Computed values

clean CoSi2(111) surface with Si–Co–Si trilayer termination, Se atom (in HSe; bonded to H, and to Si and Co of the surface) of reacted H2Se (split into HSe (on Co and Si) and H (on Co)), surface coverage 0.91 nm⁻² by r2SCAN ΔSCF on r2SCAN+rVV10 geometries (remark: not checked against measurements; other products may be lower) -> core-level Se 3d5/2 binding-energy shift (relative to Se bonded to 2 H in gaseous H2Se, after adding the adsorbate-free surface's work function) -2.25 eV, initial-state part of the Se 3d5/2 shift (relative to Se bonded to 2 H in gaseous H2Se, after adding the adsorbate-free surface's work function) 1.53 eV, final-state (screening) part of the Se 3d5/2 shift (relative to Se bonded to 2 H in gaseous H2Se, after adding the adsorbate-free surface's work function) -3.78 eV
bare Mo(110), reaction HfCl4 → HfCl3* + Cl* at a full inhibitor layer of aniline (bound by aniline → C6H6N* + ½ H2; 2.6 per nm²), 1.54 nm² cell by r2SCAN+rVV10 (remark: not checked against measurements; an unconfirmed saddle; the inhibitors move aside, over an unknown barrier) -> transition-state energy (relative to the separated reactants) 0.38 eV, activation barrier (from the adsorbed state) 1.09 eV, shift of the transition-state energy by the inhibitor (inhibited less uninhibited surface, each at its best site) 3.56 eV